First-principles data

Q: What does RPBE give for an O vacancy near the interface of nitrided SiO2 on the polar faces of 4H-SiC (0.4 Å into the amorphous SiO2 from interface 1, the Si face, (0001), of 4H-SiC against nitrided SiO2, total charge 0, reaction: Si-Si + HF → Si-F + H-Si) (remark: one path at one site in one model; may include a change elsewhere in the stack; not checked against measurements)?
A: The energy barrier from the initial state to the transition state is 1.13 eV, the activation energy of the reverse reaction is 2.03 eV and the reaction energy ΔE_r (E_FS − E_IS) is -0.90 eV.

Task: estimate the HISS result for a normal Si-Si bond in the near-interface region of SiO2 on (001)-oriented Si (model 3) (1.6 Å into the Si from interface 1, total charge 0, reaction: Si-Si + HCl → Si-Cl + H-Si) (remark: one path at one site in one model; more than one step, with one saddle converged; not checked against measurements).
Answer: energy barrier from the initial state to the transition state 1.65 eV and activation energy of the reverse reaction 1.16 eV

Q: What does r²SCAN give for V_O near the Al2SiO5/GaN(0001) interface (3.0 Å into the amorphous Al2SiO5 from interface 1, the Ga face, (0001), of GaN against Al2SiO5, total charge +1, reaction: H in the O vacancy → the vacancy + H on a nearby anion) (remark: one path at one site in one model; not checked against measurements)?
A: The energy barrier from the initial state to the transition state is 1.99 eV.

Task: estimate the LC-ωPBE result for near-interface Si dangling bond (back bonds: 2 Si, 1 O) in HfSiO4 on Si(001) (0.7 Å into the Si from interface 1, the upper (001) face of Si against HfSiO4, total charge 0, reaction: Si• + H2O → Si-OH + H) (remark: one path at one site in one model; the start was held apart, and is no minimum; the released atom ends up bonded, not free; more than one step, with one saddle converged; the path dips below its start; not checked against measurements).
Answer: energy barrier from the initial state to the transition state 0.10 eV